First-principles data

The (10-10) surface of MgScPtSi (P63mc) (3.7 Å film) was studied in DFT (PBEsol), where its density of states within about 0.2 eV of the Fermi level equals 1.088 states/eV per atom.
Within DFT (PBE), the (010) surface plane of Ag2O3 (Fdd2, no. 43) (9.6 Å film) is found to have a calculated smallest direct gap of 0.330 eV.
Within rVV10, the (110) surface plane of AlCu2Co2 (Imm2, no. 44) (8.3 Å film) (remark: doubtful: it includes the strain energy of another functional's geometry) is found to have a surface energy of 1.6 J/m2.
Within DFT (PBE), the (100) surface plane of alpha-WP2 (7.4 Å film) is found to have a work function of 4.7 eV.
Within r2SCAN+rVV10, the (10-10) surface plane of dhcp Pd (9.5 Å film) (remark: doubtful: it includes the strain energy of another functional's geometry) is found to have a surface energy of 1.9 J/m2. In the lab, Pd (fcc, Fm-3m) shows a mean surface energy of 2.1 J/m².
The (11-20) surface plane of ordered In0.6Ga0.4As0.6Sb0.4 (R3m, no. 160) (6.6 Å film) was studied in DFT (PBE), where its ionization potential equals 4.8 eV.
Within PBEsol+D3, the (010) surface plane of AlGa2PAs2 (Imm2, no. 44) (11.9 Å film) is found to have a calculated smallest direct gap of 1.412 eV.
Within DFT (PBEsol), ordered In0.8Al0.2P (R3m, no. 160) (remark: without LO-TO splitting) is found to have a highest zone-center phonon of 430 cm-1.
A neutral Br vacancy in Cs4PBr (R-3m, no. 166) (24-atom cell, from the pure elements) was studied in DFT-LDA (remark: doubtful: it includes the strain energy of another functional's geometry), where its formation energy equals 3.9 eV.
Cu3FeY6 (P-6, no. 174) was studied in DFT (PBE) (remark: doubtful: it includes the strain energy of another functional's geometry), where its energy of mixing from Y3Cu2 and Y3Fe2 in the P63/m structure equals -1.971 meV/atom.
Within optB88-vdW, a sheet of WMoTe4 (Pmn21) (1 layer) (remark: doubtful: it includes the strain energy of another functional's geometry) is found to have a formation energy of -0.1 eV/atom.
Within TASK, Ga4P3As (R-3m) is found to have a calculated widest gap near the Fermi level of 1.230 eV and a calculated gap between filled and empty levels of 1.230 eV. In the lab, GaP0.75As0.25 (alloy, F-43m) shows a band gap of 2.12 eV (300 K, indirect, single-crystal epitaxial film, optical measurement).
ordered In0.5Ga0.5AlO3 (Cm, no. 8) was studied in DFT (PBEsol), where its volume equals 11 Å³/atom.
Within DFT (PBE), the (11-20) surface plane of NbZrC2 (R-3m, no. 166) (8.1 Å film) is found to have a mean distance to the nearest neighbour of 2.176 Å, a distance between the film's outermost nuclei of 6.370 Å and a shortest distance between two atoms of 2.076 Å.
Within DFT (PBE), the (001) surface plane of PtSc2 (Pnma, no. 62) (8.3 Å film) is found to have a mean distance to the nearest neighbour of 2.640 Å, a distance between the film's outermost nuclei of 6.836 Å and a shortest distance between two atoms of 2.573 Å.
The (100) surface of Ga5PAs2Sb2 (Imm2) (4.2 Å film) was studied in DFT (PBE), where its electron affinity equals 3.8 eV.
Within HSE06@PBE, the (110) surface plane of zinc-blende Si0.5Sn0.5 (4.3 Å film, hydrogen-capped) is found to have a calculated band gap of 2.5 eV.
ordered Mg0.5Zn0.5SnO3 (R3, no. 146) was studied in rigid-ion Morse (force field), where its transverse speed of sound in a polycrystal equals 3.501 km/s and its elastic Debye temperature equals 518.9 K.
Within HSE06 hybrid DFT, GaInTe5 (I-4, no. 82) (remark: doubtful: it includes the strain energy of another functional's geometry) is found to have an energy of mixing from Ga2Te5 and In2Te5 in the I4/m structure of 5.040 meV/atom.
Hf at the Zr position in C14 Os2Zr (1 in 12) was studied in r2SCAN meta-GGA, where its substitution energy equals 0.0 eV.
Within DFT (PBEsol), the (11-20) surface plane of wurtzite GaSb (P63mc, no. 186) (8.6 Å film) is found to have an electron affinity of 3.9 eV. As measured, GaSb (F-43m) has an electron affinity of 4.06 eV (approximate value).
Within DFT-LDA, the (11-20) surface of InGaNAs (R3m) (7.2 Å film) (remark: doubtful: it includes the strain energy of another functional's geometry) is found to have a surface energy of 0.1 J/m2.
Within DFT-LDA, Bi at the Sn position in GeSiCSn (P3m1, no. 156) (1 in 9) (remark: doubtful: it includes the strain energy of another functional's geometry) is found to have a substitution energy of 1.6 eV.
Within DFT (PBEsol), B at the P position in antifluorite Ir2P (1 in 8) (remark: doubtful) is found to have a density of states within about 0.4 eV of the Fermi level of 0.464 states/eV per atom.
The (010) surface plane of FeB4 (Pnnm, no. 58) (7.9 Å film) was studied in DFT-LDA (remark: doubtful), where its work function equals 6.1 eV.
The (110) surface plane of Si3Ge2C3 (Fmm2, no. 42) (7.1 Å film) was studied in PET-OMAD-S (machine-learned potential), where its surface energy equals 1.7 J/m2.
The (010) surface plane of ZrSiN2F2 (Fdd2, no. 43) (9.8 Å film) was studied in DFT (PBEsol), where its calculated smallest direct gap equals 2.839 eV.
Within HSEsol, a 2D slab of Bi2Te3 is found to have an ionization potential of 5.9 eV.
ordered Ge0.375Sn0.375Si0.25 (Cm, no. 8) was studied in DFT (PBEsol) (remark: doubtful: it includes the strain energy of another functional's geometry), where its formation energy equals 0.2 eV/atom.
The (110) surface plane of L10 CuNi (7.0 Å film) was studied in DFT-LDA (remark: doubtful: it includes the strain energy of another functional's geometry), where its surface energy equals 2.4 J/m2.
LiAgH4N2 (Fdd2, no. 43) was studied in DFT (PBEsol), where its formation energy equals -0.3 eV/atom.
Within DFT (PBE), the (001) surface plane of rock-salt AgCl (Fm-3m, no. 225) (11.2 Å film) is found to have an ionization potential of 5.6 eV. As measured, AgCl (Fm-3m) has an ionisation energy of 6 eV (photoemission threshold).